First-principles data

Task: estimate the SevenNet-l3i5 (machine-learned potential) result for CoAl3 (Pm-3m) (-2.4% uniaxial strain along [111]).
Answer: volume per atom 13.5 Å³/atom